Simulation summary

Compound & System & Method & Remark & Molecular adsorption energy (negative if bound) [eV] \\
\hline
amorphous SiO$_2$ with a methylated surface, used as a model of SiOCH, having 2.8 Si-CH$_3$ and 1.4 OH per square nanometer & AlCl3 adsorbed on a full inhibitor layer of (dimethylamino)trimethylsilane (bound by SiMe3(NMe2) + H* → SiC3H9* + C2H7N; 0.7 per nm²), 1.45 nm² cell & ωB97M-V//r2SCAN+rVV10 & not checked against measurements; one patch of a glass that a learned potential made; the slab may have a lower form & -1.26 \\